First-principles data

r2SCAN+rVV10 gives ScTaCN (P4/nmm) a magnetic moment of 0.0 μB per atom.
r2SCAN+U gives Li3CoF5 (P-1, No. 2) (remark: the magnetic order is undecided) a magnetic moment of 0.3 μB per atom.
r2SCAN+rVV10 gives KIO3 (R3c) a magnetic moment of 0.0 μB per atom.
r2SCAN+rVV10 predicts that scheelite-type NaTcO4 has a magnetic moment of 0.0 μB per atom.
r2SCAN+rVV10 gives TlBa2O3F (I4mm, No. 107) a magnetic moment of 0.0 μB per atom.
r2SCAN+rVV10 gives Sr3CaPt2 (P-4m2) a magnetic moment of 0.0 μB per atom.
r²SCAN gives MgAg2Sn (Fm-3m, No. 225) a magnetic moment of 0.0 μB per atom.
r²SCAN predicts that Mg2InN (P6_3/mmc, No. 194) has a magnetic moment of 0.0 μB per atom.
r2SCAN+rVV10 gives KNaSiF6 (F-43m, No. 216) a magnetic moment of 0.0 μB per atom.
r²SCAN gives PbGa2Sb2O7 (R32, No. 155) a magnetic moment of 0.0 μB per atom.
r²SCAN gives CdMo6S8 (R-3, No. 148) a magnetic moment of 0.0 μB per atom.
PBE predicts that CoAlSi (F-43m, No. 216) has a magnetic moment of 0.0 μB per atom.
r²SCAN predicts that MnBe (Pm-3m) has a magnetic moment of 1.4 μB per atom.
r2SCAN+rVV10 gives CuBe3 (Fm-3m, No. 225) a magnetic moment of 0.0 μB per atom.
r²SCAN predicts that Sc2Mo3Ge4 (Pnma) has a magnetic moment of 0.0 μB per atom.
r²SCAN predicts that Ca2As (R-3m, No. 166) has a magnetic moment of 0.0 μB per atom.
r²SCAN gives Sc2Al3C3N (P6_3/mmc, No. 194) a magnetic moment of 0.0 μB per atom.
rev-vdW-DF2 predicts that PbMgSe2 (Pmn2_1, No. 31) has a magnetic moment of 0.0 μB per atom.
r²SCAN predicts that MgHfF6 (R-3, No. 148) has a magnetic moment of 0.0 μB per atom.
r²SCAN predicts that Ba2TiMoO6 (Fm-3m) has a magnetic moment of 0.0 μB per atom.
r²SCAN predicts that Sc2PdIn (Fm-3m, No. 225) has a magnetic moment of 0.0 μB per atom.
r²SCAN predicts that KInCl4 (I4_1/a, No. 88) has a magnetic moment of 0.0 μB per atom.
r2SCAN+rVV10 gives SnVS2 (P-6m2, No. 187) a magnetic moment of 0.0 μB per atom.
r²SCAN gives Li8BaAl (R-3m, No. 166) a magnetic moment of 0.0 μB per atom.